Simulation summary

According to MACE-MPA-0 (machine-learned potential), Si5Ge3 [P-43m] has a highest Gamma-point phonon wavenumber of the calculated cell of 373.7 cm⁻¹ and a mixing energy relative to Ge and Si in the Fd-3m structure of 19.78 meV atom⁻¹.
According to PBEsol, MoW₂O₉ [P-3m1] has a highest Gamma-point phonon wavenumber of the calculated cell of 1030 cm⁻¹.
At the MACE-MPA-0 (machine-learned potential) level, BaSrZrSnO₆ [I-4] shows a highest Gamma-point phonon wavenumber of the calculated cell of 715.5 cm⁻¹.
According to MACE-MPA-0 (machine-learned potential), YScAl₂N₄ [Cmmm] has a highest Gamma-point phonon wavenumber of the calculated cell of 716.1 cm⁻¹.
According to PBEsol+D3(BJ), MgZnO2 [P4/mmm] has a highest Gamma-point phonon wavenumber of the calculated cell of 516.5 cm⁻¹ and an excess enthalpy over a mechanical mixture of Fm-3m MgO and Fm-3m ZnO of -7.325 meV atom⁻¹.
According to PBEsol, TiSi₂O₆ [C2] has a highest Gamma-point phonon wavenumber of the calculated cell of 1093 cm⁻¹ and an excess enthalpy over a mechanical mixture of P3221 SiO₂ and P3221 TiO₂ of 5.734 meV atom⁻¹.
At the MACE-MPA-0 (machine-learned potential) level, BaPbLaPO6 [F-43m] shows a highest Gamma-point phonon wavenumber of the calculated cell of 696.7 cm⁻¹.
At the SevenNet-0 (machine-learned potential) level, Pb₃HfZrTiO₉ [Cm] shows a highest Gamma-point phonon wavenumber of the calculated cell of 766.2 cm⁻¹ and an excess enthalpy over a mechanical mixture of Cm Pb₃Zr₂TiO₉ and Cm Pb₃Hf₂TiO₉ of 0.483 meV atom⁻¹.